Relaxed structures from a DFT study of atomic Cl adsorbed on Al/Ni-terminated NiAl(110) precovered with 5.3 C2H5 per nm²

They can include metastable forms and reference structures, such as a clean host or a free molecule. Learned potentials proposed many of the starting structures, and made any amorphous part.

A slab (Al32C10ClH25Ni32), relaxed in rev-vdW-DF2 with the first 32 atoms held:
100
Lattice="9.9787 0 0 -3.3262 9.408 0 0 0 22.5" pbc="T T F"
Ni 0 0 6
Al 2.495 0 6
Ni 4.989 0 6
Al 7.484 0 6
Al -0.832 2.352 6
Ni 1.663 2.352 6
Al 4.158 2.352 6
Ni 6.652 2.352 6
Ni -1.663 4.704 6
Al 0.832 4.704 6
Ni 3.326 4.704 6
Al 5.821 4.704 6
Al -2.495 7.056 6
Ni 0 7.056 6
Al 2.495 7.056 6
Ni 4.989 7.056 6
Al 0.832 1.176 8.037
Ni 3.326 1.176 8.037
Al 5.821 1.176 8.037
Ni 8.316 1.176 8.037
Ni 0 3.528 8.037
Al 2.495 3.528 8.037
Ni 4.989 3.528 8.037
Al 7.484 3.528 8.037
Al -0.832 5.88 8.037
Ni 1.663 5.88 8.037
Al 4.158 5.88 8.037
Ni 6.653 5.88 8.037
Ni -1.663 8.232 8.037
Al 0.832 8.232 8.037
Ni 3.326 8.232 8.037
Al 5.821 8.232 8.037
Al 2.463 0.04 10.041
Ni 1.59 2.341 10.047
Ni -1.645 4.71 9.982
Al 0.798 4.695 10.049
Al 5.793 4.726 10.024
Ni 0.009 7.081 10.034
Al 2.476 7.08 10.005
Al 7.474 7.081 9.983
Al 7.447 0.023 10.098
Ni 6.589 2.348 10.095
Al 4.108 2.365 10.071
Al 9.111 2.366 10.08
Ni 3.317 4.762 10.075
Ni 6.583 9.396 10.122
Ni 4.951 0.049 10.165
Ni 4.99 7.104 10.18
Ni 1.636 5.873 11.923
Ni 6.722 5.947 11.868
Ni 3.286 8.139 11.925
Ni -1.721 8.213 11.908
Ni 8.296 1.225 12.039
Al 2.418 3.544 11.994
Ni 4.953 3.562 11.971
Al 7.472 3.607 11.994
Al 0.796 1.181 12.121
Ni 3.217 1.212 12.123
Al -0.863 5.911 12.069
Al 0.691 8.301 12.102
Al 5.768 1.246 12.249
Ni -0.058 3.592 12.195
Al 4.184 5.858 12.209
Al 5.828 8.241 12.51
H 4.931 3.736 13.795
H 8.009 1.012 13.86
C 4.688 4.84 13.949
Cl 1.949 7.378 13.854
C 6.886 1.14 13.991
C 2.633 1.511 14.081
C -0.141 3.711 14.239
H 1.543 1.5 14.295
H 5.661 5.228 14.285
H 6.623 0.162 14.422
H 2.933 2.531 14.373
H -0.672 2.801 14.551
H 0.904 3.58 14.554
C 5.727 8.017 14.554
H 6.996 3.235 14.668
H -1.774 5.114 14.729
H 6.187 7.032 14.73
H 2.655 4.685 14.81
H -0.157 5.846 14.761
H 4.664 7.918 14.829
H -0.378 8.899 14.868
H 4.377 0.524 14.975
C 6.699 2.241 15.04
C -0.716 4.92 14.976
C 3.281 0.524 15.052
C 3.692 4.895 15.117
H 9.409 0.661 15.29
H -2.468 9.02 15.291
H 5.648 2.32 15.356
C 6.425 9.034 15.454
H 3.69 5.9 15.564
H 7.302 2.041 15.943
H 3.961 4.179 15.914
H 3.019 0.78 16.097
H -0.662 4.766 16.071
H 6.256 8.811 16.523

A slab (Al32C10ClH25Ni32), relaxed in rev-vdW-DF2 with the first 32 atoms held:
100
Lattice="9.9787 0 0 -3.3262 9.408 0 0 0 22.5" pbc="T T F"
Ni 0 0 6
Al 2.495 0 6
Ni 4.989 0 6
Al 7.484 0 6
Al -0.832 2.352 6
Ni 1.663 2.352 6
Al 4.158 2.352 6
Ni 6.652 2.352 6
Ni -1.663 4.704 6
Al 0.832 4.704 6
Ni 3.326 4.704 6
Al 5.821 4.704 6
Al -2.495 7.056 6
Ni 0 7.056 6
Al 2.495 7.056 6
Ni 4.989 7.056 6
Al 0.832 1.176 8.037
Ni 3.326 1.176 8.037
Al 5.821 1.176 8.037
Ni 8.316 1.176 8.037
Ni 0 3.528 8.037
Al 2.495 3.528 8.037
Ni 4.989 3.528 8.037
Al 7.484 3.528 8.037
Al -0.832 5.88 8.037
Ni 1.663 5.88 8.037
Al 4.158 5.88 8.037
Ni 6.653 5.88 8.037
Ni -1.663 8.232 8.037
Al 0.832 8.232 8.037
Ni 3.326 8.232 8.037
Al 5.821 8.232 8.037
Al -0.812 2.31 10.024
Al 4.166 2.334 9.984
Al 0.86 4.686 10.038
Ni 3.333 4.695 10.035
Al 5.862 4.704 10.021
Al 2.527 7.042 10.026
Al -0.814 9.378 10.043
Al 4.171 9.389 10.02
Ni 5.01 0.014 10.112
Ni 1.654 2.321 10.068
Ni 6.651 2.324 10.114
Ni 8.331 4.63 10.057
Al -2.449 7.036 10.091
Ni 0.074 7.072 10.056
Ni 5.078 7.083 10.078
Ni -3.3 9.354 10.181
Ni 4.962 3.474 11.843
Ni 8.273 1.123 11.881
Ni 3.378 1.231 11.895
Ni 0.001 3.5 11.937
Ni 3.35 8.221 11.91
Ni 6.671 5.833 12.017
Al -0.784 5.853 11.979
Ni 1.694 5.889 11.977
Al 4.187 5.883 12.007
Ni -1.593 8.232 12.028
Al 2.565 3.503 12.119
Al 0.855 1.181 12.175
Al 7.486 3.52 12.183
Al 0.89 8.21 12.195
Al 5.837 1.167 12.483
Al 5.835 8.188 12.459
H -0.023 3.237 13.819
H 6.54 5.615 13.812
C 0.149 2.118 13.893
C 6.93 4.548 13.927
H -1.395 8.457 13.878
C -0.272 8.62 13.886
H 3.139 0.284 14.13
H 9.118 1.734 14.123
Cl 2.378 4.865 14.058
H 6.026 4.033 14.287
C 6.105 1.214 14.53
C 5.783 8.184 14.523
H 7.052 1.771 14.643
H -1.052 5.046 14.719
H 6.342 0.185 14.847
H 0.254 6.707 14.845
H 3.708 7.537 14.813
H 5.634 9.231 14.829
H 2.093 2.208 14.93
H 6.788 7.894 14.88
H 4.61 2.755 15.045
H 4.883 6.234 15.003
C 1.056 1.902 15.119
C 7.969 4.618 15.055
C 0.286 7.786 15.054
C 4.719 7.308 15.187
H 1.34 8.035 15.251
H 1.066 0.84 15.406
C 5.038 1.823 15.446
H 8.189 3.616 15.456
H 4.197 1.133 15.605
H 7.606 5.239 15.893
H 0.694 2.482 15.986
H -0.282 7.972 15.983
H 4.706 7.445 16.283
H 5.451 2.052 16.445

A slab (Al32C10ClH25Ni32), relaxed in rev-vdW-DF2 with the first 32 atoms held:
100
Lattice="9.9787 0 0 -3.3262 9.408 0 0 0 22.5" pbc="T T F"
Ni 0 0 6
Al 2.495 0 6
Ni 4.989 0 6
Al 7.484 0 6
Al -0.832 2.352 6
Ni 1.663 2.352 6
Al 4.158 2.352 6
Ni 6.652 2.352 6
Ni -1.663 4.704 6
Al 0.832 4.704 6
Ni 3.326 4.704 6
Al 5.821 4.704 6
Al -2.495 7.056 6
Ni 0 7.056 6
Al 2.495 7.056 6
Ni 4.989 7.056 6
Al 0.832 1.176 8.037
Ni 3.326 1.176 8.037
Al 5.821 1.176 8.037
Ni 8.316 1.176 8.037
Ni 0 3.528 8.037
Al 2.495 3.528 8.037
Ni 4.989 3.528 8.037
Al 7.484 3.528 8.037
Al -0.832 5.88 8.037
Ni 1.663 5.88 8.037
Al 4.158 5.88 8.037
Ni 6.653 5.88 8.037
Ni -1.663 8.232 8.037
Al 0.832 8.232 8.037
Ni 3.326 8.232 8.037
Al 5.821 8.232 8.037
Al -0.81 2.336 9.979
Ni 6.637 2.318 10.048
Ni -1.654 4.713 9.971
Al 0.891 4.685 10.022
Al -0.798 9.37 10.027
Al 4.186 9.371 10.032
Ni 0.065 0.009 10.143
Al 4.17 2.303 10.085
Ni 3.346 4.617 10.084
Al 5.856 4.693 10.051
Al -2.459 7.037 10.065
Ni 0.068 7.049 10.059
Al 2.55 7.016 10.068
Ni 5.072 7.061 10.09
Ni 1.71 9.385 10.133
Ni 1.672 2.296 10.171
Ni -0.019 3.503 11.85
Ni 8.356 1.2 11.851
Ni 3.246 1.095 11.972
Ni 5.056 3.512 11.985
Al 7.563 3.516 12.008
Al -0.797 5.828 12.01
Ni 1.7 5.819 12.03
Al 4.238 5.827 12.001
Ni -1.613 8.188 11.982
Ni 3.387 8.212 12.004
Al 0.927 8.161 12.13
Al 5.882 1.174 12.217
Ni 6.755 5.815 12.156
Al 5.914 8.186 12.163
Al 2.534 3.497 12.253
Al 0.788 1.187 12.46
H 1.604 5.653 13.837
C -0.106 8.885 13.779
H 3.056 0.581 13.899
H 5.06 3.216 13.859
H -1.136 8.479 13.946
C 5.455 2.16 13.997
C 2.035 4.603 13.976
Cl 4.523 8.223 14.096
C 6.94 5.645 14.198
H 9.134 1.22 14.382
C 0.25 1.339 14.446
H 4.579 1.662 14.436
H 1.161 4.08 14.391
H 6.258 4.844 14.513
H 6.482 6.587 14.528
H 7.491 2.714 14.638
H -1.184 4.532 14.643
H 0.393 2.408 14.682
H 4.021 5.263 14.683
H -0.999 6.296 14.68
C -1.697 5.473 14.908
H 1.792 8.849 14.902
C 6.584 2.228 15.033
H 0.896 7.332 14.985
C 0.778 8.426 14.964
C 3.123 4.739 15.051
H 6.888 1.217 15.344
H 3.448 3.752 15.415
H -2.671 8.816 15.418
C 0.767 0.488 15.606
H 1.829 0.682 15.822
H 6.278 2.787 15.935
H 2.756 5.313 15.92
H 0.334 8.731 15.927
H -1.831 5.47 16.006
H 0.205 0.709 16.531

A slab (Al32C10ClH25Ni32), relaxed in rev-vdW-DF2 with the first 32 atoms held:
100
Lattice="9.9787 0 0 -3.3262 9.408 0 0 0 22.5" pbc="T T F"
Ni 0 0 6
Al 2.495 0 6
Ni 4.989 0 6
Al 7.484 0 6
Al -0.832 2.352 6
Ni 1.663 2.352 6
Al 4.158 2.352 6
Ni 6.652 2.352 6
Ni -1.663 4.704 6
Al 0.832 4.704 6
Ni 3.326 4.704 6
Al 5.821 4.704 6
Al -2.495 7.056 6
Ni 0 7.056 6
Al 2.495 7.056 6
Ni 4.989 7.056 6
Al 0.832 1.176 8.037
Ni 3.326 1.176 8.037
Al 5.821 1.176 8.037
Ni 8.316 1.176 8.037
Ni 0 3.528 8.037
Al 2.495 3.528 8.037
Ni 4.989 3.528 8.037
Al 7.484 3.528 8.037
Al -0.832 5.88 8.037
Ni 1.663 5.88 8.037
Al 4.158 5.88 8.037
Ni 6.653 5.88 8.037
Ni -1.663 8.232 8.037
Al 0.832 8.232 8.037
Ni 3.326 8.232 8.037
Al 5.821 8.232 8.037
Al 7.535 0.01 10.008
Ni 1.717 2.304 10.01
Al 4.193 2.32 10.033
Al 5.863 4.689 9.993
Al 2.528 7.042 10.025
Ni 5.011 7.055 10.049
Ni -3.297 9.341 10.04
Al -0.785 9.354 10.037
Ni 5.071 0.025 10.06
Al -0.787 2.335 10.101
Al 0.855 4.652 10.079
Ni 3.344 4.709 10.064
Al -2.438 7.011 10.054
Ni 0.017 6.958 10.073
Ni 6.714 2.358 10.176
Ni -1.624 4.629 10.241
Ni 5.017 3.583 11.872
Ni 6.623 5.811 11.909
Ni 3.374 8.279 11.902
Al 0.881 1.117 12.019
Ni 3.341 1.105 11.982
Ni 8.345 1.129 11.988
Ni 1.726 5.896 11.969
Ni -1.603 8.216 12.025
Al 0.893 8.198 11.973
Ni 0.121 3.464 12.115
Al 2.508 3.457 12.056
Al 5.873 8.178 12.104
Al 5.792 1.196 12.193
Al -0.758 5.846 12.237
Al 4.228 5.836 12.166
Al 7.515 3.502 12.505
C 4.785 8.943 13.736
H 3.551 1.321 13.818
H -1.701 7.91 13.844
H 3.71 8.641 13.83
H 8.074 0.653 13.865
C -1.457 6.8 13.938
C 4.68 1.381 13.956
C 1.126 3.285 13.97
H 2.207 3.527 14.138
Cl 2.96 6.004 14.117
H 7.536 6.368 14.171
H 4.809 2.419 14.296
H 0.656 4.187 14.387
H 1.349 1.158 14.521
C 7.435 3.432 14.57
H 7.312 2.356 14.784
H 1.662 8.765 14.775
H -0.241 1.853 14.904
C 0.834 2.075 14.865
H 8.449 3.684 14.923
H 5.401 4.236 14.903
H 0.492 6.995 14.947
H 5.468 7.278 14.996
C 5.488 8.377 14.992
C 5.016 0.41 15.097
H 6.538 8.696 15.052
C -0.537 6.677 15.163
C 6.396 4.226 15.373
H 6.027 0.598 15.49
H 6.689 5.28 15.491
H -0.484 5.632 15.506
H 4.311 0.517 15.939
H 1.18 2.256 15.899
H 4.978 8.722 15.909
H -0.909 7.28 16.01
H 6.279 3.818 16.393

A slab (Al32C10ClH25Ni32), relaxed in rev-vdW-DF2 with the first 32 atoms held:
100
Lattice="9.9787 0 0 -3.3262 9.408 0 0 0 22.5" pbc="T T F"
Ni 0 0 6
Al 2.495 0 6
Ni 4.989 0 6
Al 7.484 0 6
Al -0.832 2.352 6
Ni 1.663 2.352 6
Al 4.158 2.352 6
Ni 6.652 2.352 6
Ni -1.663 4.704 6
Al 0.832 4.704 6
Ni 3.326 4.704 6
Al 5.821 4.704 6
Al -2.495 7.056 6
Ni 0 7.056 6
Al 2.495 7.056 6
Ni 4.989 7.056 6
Al 0.832 1.176 8.037
Ni 3.326 1.176 8.037
Al 5.821 1.176 8.037
Ni 8.316 1.176 8.037
Ni 0 3.528 8.037
Al 2.495 3.528 8.037
Ni 4.989 3.528 8.037
Al 7.484 3.528 8.037
Al -0.832 5.88 8.037
Ni 1.663 5.88 8.037
Al 4.158 5.88 8.037
Ni 6.653 5.88 8.037
Ni -1.663 8.232 8.037
Al 0.832 8.232 8.037
Ni 3.326 8.232 8.037
Al 5.821 8.232 8.037
Al -0.81 2.336 9.979
Ni 6.637 2.318 10.048
Ni -1.654 4.714 9.971
Al 0.891 4.686 10.021
Al -0.799 9.371 10.027
Al 4.186 9.371 10.032
Ni 0.064 0.01 10.143
Al 4.17 2.303 10.085
Ni 3.346 4.617 10.084
Al 5.857 4.693 10.051
Al -2.459 7.038 10.066
Ni 0.068 7.049 10.06
Al 2.55 7.016 10.069
Ni 5.072 7.062 10.09
Ni 1.71 9.384 10.133
Ni 1.672 2.297 10.172
Ni -0.018 3.505 11.849
Ni 8.355 1.2 11.85
Ni 3.247 1.096 11.973
Ni 5.056 3.513 11.985
Al 7.564 3.517 12.007
Al -0.797 5.829 12.011
Ni 1.699 5.819 12.031
Al 4.238 5.827 12
Ni -1.614 8.189 11.983
Ni 3.387 8.213 12.004
Al 0.927 8.162 12.132
Al 5.882 1.174 12.216
Ni 6.755 5.816 12.156
Al 5.914 8.187 12.164
Al 2.535 3.499 12.255
Al 0.788 1.188 12.457
H 1.599 5.652 13.838
C -0.108 8.889 13.779
H 3.055 0.586 13.895
H 5.06 3.219 13.857
H -1.139 8.485 13.945
C 5.456 2.164 13.995
C 2.043 4.606 13.978
Cl 4.523 8.222 14.096
C 6.942 5.646 14.197
H 9.126 1.204 14.376
C 0.239 1.347 14.439
H 4.581 1.665 14.436
H 1.177 4.077 14.401
H 6.263 4.842 14.512
H 6.478 6.586 14.528
H 7.491 2.72 14.634
H -1.179 4.541 14.644
H 0.358 2.42 14.668
H 4.029 5.283 14.671
H -1 6.306 14.679
C -1.694 5.481 14.907
H 1.786 8.858 14.908
C 6.586 2.232 15.03
C 3.135 4.758 15.047
H 0.891 7.34 14.993
C 0.772 8.434 14.968
H 6.892 1.222 15.34
H 3.467 3.775 15.416
H -2.65 8.84 15.429
C 0.773 0.515 15.606
H 1.832 0.726 15.817
H 6.28 2.79 15.933
H 2.77 5.335 15.913
H 0.325 8.742 15.928
H -1.829 5.478 16.006
H 0.211 0.737 16.53

A slab (Al32C10H25Ni32), relaxed in rev-vdW-DF2 with the first 32 atoms held:
99
Lattice="9.9787 0 0 -3.3262 9.408 0 0 0 22.5" pbc="T T F"
Ni 0 0 6
Al 2.495 0 6
Ni 4.989 0 6
Al 7.484 0 6
Al -0.832 2.352 6
Ni 1.663 2.352 6
Al 4.158 2.352 6
Ni 6.652 2.352 6
Ni -1.663 4.704 6
Al 0.832 4.704 6
Ni 3.326 4.704 6
Al 5.821 4.704 6
Al -2.495 7.056 6
Ni 0 7.056 6
Al 2.495 7.056 6
Ni 4.989 7.056 6
Al 0.832 1.176 8.037
Ni 3.326 1.176 8.037
Al 5.821 1.176 8.037
Ni 8.316 1.176 8.037
Ni 0 3.528 8.037
Al 2.495 3.528 8.037
Ni 4.989 3.528 8.037
Al 7.484 3.528 8.037
Al -0.832 5.88 8.037
Ni 1.663 5.88 8.037
Al 4.158 5.88 8.037
Ni 6.653 5.88 8.037
Ni -1.663 8.232 8.037
Al 0.832 8.232 8.037
Ni 3.326 8.232 8.037
Al 5.821 8.232 8.037
Al 4.167 2.347 9.989
Al 0.849 4.685 10.022
Ni 3.344 4.711 9.965
Al 5.855 4.694 10.039
Al 2.524 7.048 10.004
Ni 0.054 7.083 10.025
Al 4.165 9.373 10.027
Ni 5.006 0.013 10.114
Al -0.802 2.322 10.054
Ni 1.663 2.327 10.062
Ni 6.649 2.32 10.123
Ni 8.327 4.635 10.063
Al -2.459 7.037 10.098
Ni 5.062 7.056 10.105
Al -0.821 9.389 10.054
Ni -3.307 9.351 10.192
Ni 8.263 1.105 11.876
Ni 3.38 1.251 11.892
Ni 4.949 3.468 11.881
Ni 1.711 5.876 11.913
Ni 3.316 8.175 11.915
Ni 0.073 3.554 11.987
Ni 6.685 5.82 12.012
Al -0.753 5.854 11.995
Ni -1.59 8.233 12.039
Al 2.559 3.569 12.082
Al 4.142 5.841 12.064
Al 0.855 1.194 12.19
Al 7.513 3.503 12.184
Al 0.882 8.195 12.202
Al 5.822 8.171 12.446
Al 5.835 1.151 12.489
H -0.091 3.232 13.802
H 6.565 5.584 13.806
C 0.241 2.151 13.927
C 6.934 4.51 13.927
H -1.411 8.414 13.909
C -0.288 8.561 13.908
H 3.147 0.216 14.174
H 9.282 1.663 14.244
H 6.014 4.005 14.259
C 6.136 1.154 14.53
C 5.757 8.126 14.513
H 7.096 1.691 14.644
H 6.357 0.114 14.82
H 2.205 2.617 14.8
H -1.077 5.004 14.789
H 0.33 6.62 14.758
H 3.684 7.485 14.841
H 5.609 9.167 14.844
H 4.849 6.163 14.934
H 6.766 7.833 14.857
C 0.29 7.684 15.036
C 1.244 2.161 15.09
H 4.691 2.717 15.108
C 7.939 4.56 15.087
C 4.703 7.231 15.171
H 1.322 7.984 15.271
H 1.46 1.137 15.433
C 5.091 1.758 15.473
H 8.152 3.55 15.469
H 4.229 1.09 15.607
H 7.546 5.158 15.928
H 0.854 2.728 15.953
H -0.306 7.776 15.961
H 4.728 7.317 16.273
H 5.513 1.938 16.478
